An O atom (neighbours Ga at 1.88 Å (which has 3 O), Ga at 2.03 Å (5 O), Zn at 2.18 Å (3 O), In at 2.23 Å (5 O); 2.46 Å from the defect) at an O vacancy holding one H (charge -1; as H on metal; the missing O was bonded to 2 Ga and 1 Zn; nearest metals Ga at 1.7 Å, Ga at 1.9 Å, Zn at 2.4 Å, Ga at 2.6 Å and Ga at 3.7 Å) in non-crystalline In–Ga–Zn oxide with [In]:[Ga]:[Zn] = 2:1:1 was studied in r²SCAN (remark: not checked against measurements; a learned potential made the glass; the structure isn't a minimum in HSE06; metals trap two of the electrons, and in HSE06 such forms are almost never as stable as charge +1; without the cell's charged background, about 0.2 eV higher per unit of positive charge; with the core hole its sign may differ), where its O 1s binding energy shift in the initial-state approximation, relative to the O mean in the pristine film equals 0.74 eV and its defect-induced initial-state shift in the O 1s binding energy of the same atom equals 0.39 eV.
Within r²SCAN, an O atom (bonded to 2 In, 1 Ga and 1 Zn; 3.33 Å from the defect) at interstitial H (charge +1; as a hydroxyl; nearest metals Ga at 2.5 Å, Zn at 2.5 Å, Zn at 2.7 Å, Ga at 2.8 Å and Ga at 3.0 Å) in InGaZnO4 (amorphous) (remark: not checked against measurements; a learned potential made the glass; includes a lasting rearrangement of the glass; without the cell's charged background, about 0.2 eV higher per unit of positive charge; with the core hole its sign may differ) is found to have an O 1s binding energy shift in the initial-state approximation, relative to the O mean in the pristine film of 0.20 eV and a defect-induced initial-state shift in the O 1s binding energy of the same atom of 0.00 eV.
Within r²SCAN, an O atom (neighbours Ga at 1.90 Å (which has 4 O), Ga at 1.91 Å (4 O), Ga at 1.96 Å (5 O); 2.48 Å from the defect) at an O vacancy (charge +2; the missing O was bonded to 3 Ga; nearest metals Ga at 2.3 Å, Ga at 2.4 Å, Ga at 2.7 Å, Ga at 3.0 Å and Ga at 3.3 Å) in Ga2O3 (amorphous) (remark: not checked against measurements; a learned potential made the glass; without the cell's charged background, about 0.2 eV higher per unit of positive charge; with the core hole its sign may differ) is found to have an O 1s binding energy shift in the initial-state approximation, relative to the O mean in the pristine film of 0.64 eV and a defect-induced initial-state shift in the O 1s binding energy of the same atom of 0.94 eV.
Within r²SCAN, an O atom (bonded to 2 In and 2 Zn; 3.20 Å from the defect) at interstitial H (charge +1; as a hydroxyl; nearest metals Zn at 2.5 Å, Zn at 2.6 Å, Zn at 2.6 Å, Zn at 2.9 Å and Zn at 3.0 Å) in non-crystalline In–Ga–Zn oxide with [In]:[Ga]:[Zn] = 1:1:2 (remark: not checked against measurements; a learned potential made the glass; includes a lasting rearrangement of the glass; without the cell's charged background, about 0.2 eV higher per unit of positive charge; with the core hole its sign may differ) is found to have an O 1s binding energy shift in the initial-state approximation, relative to the O mean in the pristine film of 0.07 eV and a defect-induced initial-state shift in the O 1s binding energy of the same atom of -0.12 eV.
An O atom (bonded to 2 In and 1 Ga; 3.55 Å from the defect) at interstitial H (charge -1; as a hydroxyl; nearest metals In at 2.6 Å, In at 2.8 Å, In at 2.9 Å, Ga at 3.0 Å and In at 3.1 Å) in non-crystalline In–Ga–Zn oxide with [In]:[Ga]:[Zn] = 2:2:1 was studied in r²SCAN (remark: not checked against measurements; a learned potential made the glass; the structure isn't a minimum in HSE06; metals trap two of the electrons, and in HSE06 such forms are almost never as stable as charge +1; includes a lasting rearrangement of the glass; without the cell's charged background, about 0.2 eV higher per unit of positive charge; with the core hole its sign may differ), where its O 1s binding energy shift in the initial-state approximation, relative to the O mean in the pristine film equals 0.33 eV and its defect-induced initial-state shift in the O 1s binding energy of the same atom equals 0.16 eV.
Within r²SCAN, an O atom (bonded to 2 In and 1 Ga; 2.74 Å from the defect) at interstitial H (charge -1; as a hydroxyl; nearest metals Ga at 2.3 Å, In at 2.5 Å, In at 2.7 Å, In at 2.7 Å and In at 2.9 Å) in a-InGaO (In:Ga = 1:1) (remark: not checked against measurements; a learned potential made the glass; metals trap two of the electrons, and in HSE06 such forms are almost never as stable as charge +1; without the cell's charged background, about 0.2 eV higher per unit of positive charge; with the core hole its sign may differ) is found to have an O 1s binding energy shift in the initial-state approximation, relative to the O mean in the pristine film of 0.07 eV and a defect-induced initial-state shift in the O 1s binding energy of the same atom of -0.48 eV.